Simulation summary

crystal & space group & case & theory & remark & result \\
\hline
Cu2HgTiS4 & I-42m, No. 121 & - & r²SCAN & - & formation enthalpy -0.74 eV per atom \\
SrH4O2BrCl & Cm, No. 8 & - & r²SCAN & without LO-TO splitting & ω_max(Γ) 3629 cm⁻¹ \\
ScGaAl2N4 & Cmmm & +2.4% uniaxial strain along [100] & TM & - & strain-induced change in total energy 6.158 meV/atom; stress along the uniaxial loading direction (positive for tension) 8.733 GPa \\
Ag2SiSTe2 & Cmc21 & - & SCAN+rVV10 & - & electron band mass 0.15 m₀ \\